{"formula": "F solute diffusion in the bcc Mo lattice", "xc": "r2SCAN", "remark": "this method missed its lab check", "migration barrier of the interstitial F [eV]": 0.22}
{"formula": "gaseous AlMeF2", "case": "name: difluoro(methyl)aluminium", "xc": "r2SCAN-D4//ωB97X-D3(BJ)", "remark": "not checked against measurements", "adiabatic electron affinity Eea [eV]": 0.53, "VDE of the anion [eV]": 1.45}
{"formula": "H on O's site in a stack of amorphous Al2O3 between TiN(001) electrodes with 5.2 more O per nm²", "case": "1.8 Å from the electrode's outer plane at interface 1, at a site bonded to 2 Al + 1 Ti, 8.6×10¹³ per cm²", "xc": "LAK", "remark": "one site in one model", "ΔN_Bader of the electrode due to the defect (positive for electrons gained)": 0.42, "Bader charge of the H atom [e]": -0.76}
{"formula": "NiSi", "sg": "Pnma", "case": "randomly placed Ge atoms on Si sites, 6.2 per 100 lattice sites, or 12% of the Si sites", "xc": "r2SCAN on PBEsol geometries", "g(EF), electronic density of states per atom at the Fermi level [states/(eV atom)]": 0.26}
{"formula": "V_O + 2 Cl near the amorphous SiO2/amorphous InGaZnO4 interface, model 2", "case": "a-InGaZnO4 side of interface 1, d = 1.2 Å", "xc": "HSE06", "remark": "one site in one model", "total spin magnetisation in charge state +2 [μB]": 0.00}
{"formula": "TiO2 in its rutile form", "case": "(101) layer strained to match RhO2 in plane, space group P21/c, indexed on the ideal rutile cell, single domain, fixed lattice vectors, 0 K", "xc": "LDA", "remark": "the same calculation in r2SCAN+rVV10 missed its lab check; functionals disagree over twofold along one direction; undoped rutile TiO2 comes out much too soft", "minimum eigenvalue of the total (electronic + ionic) dielectric tensor": 124, "middle principal value of the diagonalised static permittivity tensor": 165, "highest principal value of the static permittivity tensor": 253}
{"formula": "the reactant complex of the gas-phase reaction MoCp2 + Si(NH2)4 → MoH(NHSi(NH2)3)Cp2", "case": "triplet; second reactant: a molecular model of an amino group; surface modeled: silicon nitride", "xc": "ωB97X-D3(BJ)", "H–N distance (bond broken in the reaction) [Å]": 1.01, "hydrogen-nitrogen bond order from Mayer analysis for the bond that the reaction breaks": 0.91, "r(Mo–H) for the bond made in the reaction [Å]": 2.95, "Mo-H Mayer bond order (bond formed by the reaction)": 0.04, "r(Mo–N) for the bond made in the reaction [Å]": 3.93, "Mo-N Mayer bond order (bond formed by the reaction)": 0.00}
{"formula": "a-Al2O3 slab with 7.2 surface OH per nm²", "case": "reaction [C6H4N3]* + MoO2Cl2 → Cl* + [C6H4N3]MoO2Cl at a full inhibitor layer of benzotriazole (bound by benzotriazole + OH* → C6H4N3* + H2O; 3.6 per nm²), less one molecule per cell,, supercell area of 1.11 nm²", "xc": "rev-vdW-DF2//r2SCAN+rVV10", "remark": "not checked against measurements; from a constrained structure, not a true saddle; one patch of a glass that a learned potential made; the slab has a lower form", "ΔETS (vs. separated reactants) [eV]": 0.56, "Ea from the adsorbed state [eV]": 1.75}